1. Ge dangling bond back-bonded to three Ge atoms near the SiO₂/Ge(001) interface, 0.7 Å into the Ge from interface 1, total charge 0, reaction: Ge• + HCl → Ge-Cl + H: r2SCAN (remark: one path at one site in one model; the released atom ends up bonded, not free; an end point may not be fully relaxed; the reactants have a lower arrangement; only H's modes are counted; not checked against measurements) zero-point correction to the forward barrier (with hydrogen) -0.107 eV, zero-point correction to the forward barrier (with deuterium) -0.076 eV, zero-point correction to the reverse barrier (with hydrogen) -0.084 eV, zero-point correction to the reverse barrier (with deuterium) -0.060 eV, zero-point correction to the reaction energy (with hydrogen) -0.023 eV, zero-point correction to the reaction energy (with deuterium) -0.016 eV
2. carbon dangling bond with three silicon back bonds near the interface between SiO₂ and the polar surfaces of 4H-SiC, 0.8 Å into the 4H-SiC from interface 2, the C face, (000-1), of 4H-SiC against SiO2, total charge 0, reaction: C-H → bare C + H in a nearby bond: r2SCAN (remark: one path at one site in one model; only H's modes are counted; the same calculation in HSE06 missed its lab check) zero-point correction to the forward barrier (with hydrogen) -0.135 eV, zero-point correction to the reverse barrier (with hydrogen) -0.133 eV, zero-point correction to the reverse barrier (with deuterium) -0.094 eV, zero-point correction to the reaction energy (with hydrogen) -0.003 eV, zero-point correction to the reaction energy (with deuterium) -0.002 eV